First-principles data

Q: What does RPBE + defect scattering theory give for Pd2Si (P-62m) (remark: not checked against measurements; the crystal distorts easily, so it may depend on the cell; a host atom left its site as it relaxed; may depend on the cell's size; may not be converged with the cell's size)?
A: The dilute-limit defect resistivity per 1 at.% Si excess, compensated by interstitial Si (Si_i) is 53.6 μΩ·cm.

Q: What does RPBE + defect scattering theory give for ZrSi2 (Cmcm) (remark: not checked against measurements)?
A: The residual resistivity per at.% excess Si in the dilute limit, with Zr vacancies as the compensating defect is 61.0 μΩ·cm.

Task: estimate the r2SCAN + defect scattering theory result for Ta2Si (I4/mcm) (remark: not checked against measurements; this defect holds the excess only below a site fraction of about 5e-21 at 400 °C; spin-orbit coupling would change it).
Answer: residual resistivity per at.% excess Si in the dilute limit, with Ta vacancies as the compensating defect 175 μΩ·cm

Task: estimate the r2SCAN + defect scattering theory result for YSi (Cmcm) (remark: not checked against measurements; this defect holds the excess only below a site fraction of about 2e-10 at 400 °C).
Answer: residual resistivity per at.% excess Si in the dilute limit, with Y vacancies as the compensating defect 114 μΩ·cm